{"formula": "GeSn4SiN8", "sg": "#6", "xc": "DFT-PBE", "remark": "doubtful", "hole effective mass (harmonic mean over directions) [m_0]": 7.767}